compound	method	volume per atom [Å^3/atom]
CdI2-type VBr2	r2SCAN	26.8